Computed values

Task: estimate the HSE06 result for a Ga_Al⁰ center in AlGa2N5Sc2 (R-3m, #166) (40-atom host supercell).
Answer: theoretical width of the largest electronic gap close to EF 2.448 eV and theoretical HOMO-LUMO energy gap ΔEHL 2.448 eV

Task: estimate the HSE06@PBE result for GaAlAs2 (Cm).
Answer: theoretical width of the largest electronic gap close to EF 1.686 eV and theoretical HOMO-LUMO energy gap ΔEHL 1.686 eV

Task: estimate the PBE+D3 result for GeO8Sn3 (Immm, #71).
Answer: theoretical width of the largest electronic gap close to EF 0.976 eV and theoretical HOMO-LUMO energy gap ΔEHL 0.976 eV

Q: What does HSE06+D3(BJ) give for Ca8Cl15S (Cm, #8) (pair in the middle configuration) (remark: doubtful: the cells may differ in a second way, such as a distortion that only some of them made, so their differences needn't come from the stated change)?
A: The theoretical width of the largest electronic gap close to EF is 3.805 eV and the theoretical HOMO-LUMO energy gap ΔEHL is 3.805 eV.

Task: estimate the mBJ result for Cl8Na2Ti3 (R3m, #160).
Answer: theoretical width of the largest electronic gap close to EF 1.159 eV and theoretical HOMO-LUMO energy gap ΔEHL 1.159 eV

Task: estimate the GGA-PBE result for PbGeO4 (Pmn21).
Answer: theoretical width of the largest electronic gap close to EF 0.203 eV and theoretical HOMO-LUMO energy gap ΔEHL 0.203 eV

Task: estimate the PBE+D3(BJ) result for a Zn_In center (site 2 of 4) in Ga4In4SSe7 (P3m1, #156) (25% Zn doping).
Answer: theoretical width of the largest electronic gap close to EF 0.312 eV and theoretical HOMO-LUMO energy gap ΔEHL 0.000 eV

Q: What does HSEsol give for a V_Si⁰ center in O7ScSi2Y (C2, #5) (33-atom host supercell)?
A: The theoretical width of the largest electronic gap close to EF is 3.203 eV, the theoretical HOMO-LUMO energy gap ΔEHL is 1.832 eV, the net spin magnetization integrated over the cell is 4 μ_B and the maximum site-projected spin moment is 0.993 μ_B.